Relaxed structures from a DFT study of these cases:
- H2 adsorbed on amorphous WO3 with 4.1 OH per nm² (a model of tungsten's native oxide), carrying the product of O-H* + Ru(EtCp)(dmpd) → O-Ru(EtCp)* + Hdmpd
- the reaction Ru(EtCp)* + H2 → RuH* + EtCpH on amorphous WO3 with 4.1 OH per nm² (a model of tungsten's native oxide), carrying the product of O-H* + Ru(EtCp)(dmpd) → O-Ru(EtCp)* + Hdmpd
- the reaction Ru(EtCp)* + H2 → RuH(EtCp)* + H* (with that H on an atom that held the fragment) on amorphous WO3 with 4.1 OH per nm² (a model of tungsten's native oxide), carrying the product of O-H* + Ru(EtCp)(dmpd) → O-Ru(EtCp)* + Hdmpd

They can include metastable forms and reference structures, such as a clean host or a free molecule. Learned potentials proposed many of the starting structures, and made any amorphous part.

A slab (H6O75RuW24), relaxed in r2SCAN+rVV10 with the first 41 atoms held:
106
Lattice="13 0 0 -6.5 11.2583 0 0 0 30" pbc="T T F"
O 9.265 6.312 6
O 4.03 7.802 6.834
O 5.082 1.396 6.901
O 6.802 7.093 6.996
W 8.525 6.497 7.505
O 9.619 2.319 7.848
W 5.19 7.299 7.954
O -4.59 11.031 8.09
O 8.461 4.839 8.161
O -3.351 7.589 8.39
W 5.209 1.922 8.495
O -0.436 8.037 8.542
O 4.078 3.421 8.591
O 6.772 2.964 8.651
O 0 2.267 8.779
O 4.562 5.848 8.786
O 1.914 5.646 9.039
W 8.707 3.062 9.056
O 5.324 8.605 9.173
O 6.236 0.538 9.312
O -2.498 9.728 9.434
O 3.776 1.086 9.534
O 7.17 6.813 9.628
W -1.751 8.041 9.59
W 3.144 4.679 9.686
W -3.952 10.958 9.659
O -5.116 9.355 10.006
O -2.032 6.262 10.066
O 8.383 1.628 10.191
O 9.856 3.882 10.182
O 2.038 3.284 10.321
W 0.402 2.379 10.408
O 1.269 0.734 10.642
W 6.707 8.163 10.662
O -0.513 4.042 10.75
W 7.045 0.512 11.014
O 11.819 1.503 11.228
O 2.555 7.682 11.188
O 1.342 10.29 11.179
O 3.686 5.254 11.292
O -0.996 8.367 11.286
O 5.691 9.821 11.371
W -1.938 4.932 11.469
O 5.239 7.284 11.627
O 5.372 0.197 11.741
O -3.5 10.41 11.778
O 9.216 5.737 11.934
O 7.68 7.833 12.198
W 5.1 11.246 12.229
O -1.004 6.117 12.442
W 3.578 7.038 12.361
O 7.249 1.66 12.524
O 3.238 1.689 12.679
O 3.444 10.988 12.73
O 10.623 3.779 12.807
W 3.887 0.14 12.956
O 0.608 2.838 12.953
W -0.722 8.174 13.165
W 8.811 6.752 13.346
O -2.743 7.775 13.261
O 1.003 8.674 13.381
O 2.388 5.98 13.498
O 3.569 8.445 13.583
O 12.548 0.071 13.7
O -1.354 9.72 13.664
O 7.254 5.802 14.035
O 5.321 0.925 14.237
O 4.658 5.897 14.15
W 6.831 1.865 14.339
O 8.615 2.872 14.351
O 7.945 0.013 14.471
O 6.087 3.457 14.452
O 9.731 5.555 14.518
W 2.409 9.77 14.456
O -3.69 10.876 14.531
W 0.701 3.238 14.632
O 2.576 3.503 14.805
W 10.157 3.672 14.786
O -0.69 7.16 14.805
O 8.241 8.143 14.838
O -0.927 4.052 14.904
H -1.458 6.565 14.887
O 10.866 1.821 15.013
W 3.065 5.323 15.143
O 3.976 10.444 15.338
W 6.087 5.424 15.398
H 0.455 5.808 15.46
O 0.404 1.758 15.59
O 1.089 5.067 15.588
W -4.615 9.739 15.608
W 11.783 0.445 15.786
O 1.821 8.994 15.874
O 6.744 10.398 16.065
O 4.435 4.674 16.197
H 2.303 7.575 16.233
O 7.093 1.782 16.263
O 2.875 6.753 16.257
O 6.291 6.811 16.366
O 9.82 4.001 16.517
H 7.64 1.106 16.675
H 7.142 3.355 16.655
O 7.148 4.358 16.682
O -3.723 9.517 17.038
O 11.454 0.723 17.424
Ru 8.732 5.038 17.653
H 8.642 3.999 18.796
